Simulation summary

crystal; case; functional; remark; ionization energy [eV]
Ge2SSe; 2D form, isotropic in-plane strain of +2.4%; revPBE; doubtful: it relaxed to a cell whose proportions differ from the given one's by over 8%; 5.09
TaNbSe2S2I4; 2D form; DFT-PBEsol; -; 5.07
WMoS3Se; 2D form; DFT (LDA); doubtful; 5.70
Tl2O; sheet, +1.5% biaxial strain in its plane; DFT-PBE; -; 4.68